Computed values

1. amorphous Si₃N₄ film surface with NH₂ and NH site densities of 4.3 and 4.3 nm⁻², respectively, PCl3 adsorbed, cell footprint 1.16 nm²: r²SCAN+rVV10 (remark: not checked against measurements; one patch of a glass that a learned potential made; the adsorbed molecule has a nearly broken bond; the slab has a lower form) molecular E_ads, negative for exothermic adsorption -0.88 eV
2. bare TiN(100), MoO2Cl2 adsorbed on a full inhibitor layer of diethyl sulfide (bound by Et2S → C2H5S* + C2H5*; 2.2 per nm²), less one molecule per cell,, 1.78 nm² cell: optB88-vdW//r²SCAN+rVV10 (remark: not checked against measurements) molecular E_ads, negative for exothermic adsorption -4.03 eV